First-principles data

crystal; space group; system; theory; remark; result
MgCdHgTe3 (magnesium cadmium mercury telluride); P-4m2, no. 115; vanadium at the Cd position, site fraction 1/4; r2SCAN; -; theoretical highest occupied to lowest unoccupied eigenvalue gap 0.000 eV
In6As5Sb; P-4m2, no. 115; -; WC; -; theoretical highest occupied to lowest unoccupied eigenvalue gap 0.000 eV
Pb2SnBr6 (lead tin bromide); R-3m, no. 166; neutral Sn-site vacancy (VSn), 36-atom supercell; LDA; -; theoretical highest occupied to lowest unoccupied eigenvalue gap 0.824 eV
gamma-dimagnesium silicate; -; Au at the Si position (AuSi), site fraction 1/8; DD-PBE0; -; "theoretical highest occupied to lowest unoccupied eigenvalue gap 4.039 eV; net spin magnetisation per cell 3 Bohr magnetons; largest local spin magnetic moment μ_spin 1.046 Bohr magnetons"
triclinic copper(II) tungstate; -; Ca at the W position (CaW), site fraction 1/4; r2SCAN; not the ground state; theoretical highest occupied to lowest unoccupied eigenvalue gap 0.256 eV
Cd2SnO4; Pbam; Ag substituting for Cd, 1 in 8; WC; -; theoretical highest occupied to lowest unoccupied eigenvalue gap 0.062 eV
In3BAs2Sb2; P1, no. 1; Ge at the In position (GeIn) (site 1 of 3), site fraction 1/12; LDA; -; theoretical highest occupied to lowest unoccupied eigenvalue gap 0.000 eV
Zr2HfS4Se2; P3m1, no. 156; vanadium at the Hf position, site fraction 1/4; HSE06+D3(BJ); -; "theoretical highest occupied to lowest unoccupied eigenvalue gap 0.000 eV; net spin magnetisation per cell 1 Bohr magnetons; largest local spin magnetic moment μ_spin 1.740 Bohr magnetons"
Chevrel-phase Mo3Te4; -; -; MN12-SX; doubtful; theoretical highest occupied to lowest unoccupied eigenvalue gap 0.134 eV
rock-salt tin monotelluride; -; Bi at the Te position (BiTe), site fraction 1/16; HSE06; -; theoretical highest occupied to lowest unoccupied eigenvalue gap 0.000 eV
Zn2HgS2Te; P3m1, no. 156; Se at the S position (SeS) (site 2 of 4), with 25% selenium; WC; -; theoretical highest occupied to lowest unoccupied eigenvalue gap 0.000 eV
1T-hafnium(IV) selenide; -; Ga at the Hf position (GaHf), with 25% gallium; PBEsol; -; theoretical highest occupied to lowest unoccupied eigenvalue gap 0.000 eV